We ran r2SCAN+rVV10 on RbKSc2Br8 in R-3 and found that its nearest neighbours (Sc–Br) is 2.47 Å, its nearest neighbours (K–Br) is 3.28 Å and its nearest neighbours (Rb–Br) is 3.70 Å.

We ran HSE06 on ClCs$_{2}$F$_{5}$Tc in I4mm, #107 and found that its theoretical least direct gap is 4.24 eV.

When Au$_{12}$In$_{3}$Mn in P4/mmm, #123 is calculated with r2SCAN, the largest spin moment within a sphere is 4.38 μB.

When GeS$_{4}$Sc$_{6}$ in Cmcm, #63 is calculated with r2SCAN, the resistivity times mean free path along worst axis is 43.5 ×10⁻¹⁶ Ω m².

When AgNiPd$_{2}$Sc$_{4}$ in R$\bar{3}$m, #166 is calculated with r2SCAN, the formation energy is -0.62 eV per atom.

When B$_{2}$Co$_{2}$Dy in I4/mmm, #139 is calculated with r2SCAN, the mean Bader basin volume (Dy) is 14.8 Å³, the mean Bader basin volume (Co) is 11.1 Å³ and the mean Bader basin volume (B) is 10.6 Å³.

We ran r2SCAN on InLa$_{2}$Pt$_{3}$Si$_{4}$ in P$\bar{4}$m2, #115 and found that its nearest neighbours (Pt–Si) is 2.42 Å, its nearest neighbours (In–Si) is 2.65 Å and its nearest neighbours (La–Si) is 3.25 Å.

When Cl$_{8}$PaRbTl$_{2}$ in P2/m, #10 is calculated with r2SCAN+rVV10, the mean Bader charge (Rb) is 0.88 e, the mean Bader charge (Tl) is 0.75 e, the mean Bader charge (Pa) is 2.66 e and the mean Bader charge (Cl) is -0.63 e.